Simulation summary

Q: What does HSE06 give for Ti6ZnSn in P4/mmm, No. 123?
A: The calculated VBM–CBM gap is 0.00 eV.